| Crystal | Symmetry | Method | G-modulus [GPa] | E-modulus [GPa] |
|---|---|---|---|---|
| TiB4 | #71 | DFT (PBEsol) | 197 | 461 |
| PrNiIn4 | Cmcm | DFT (r2SCAN) | 35 | 92 |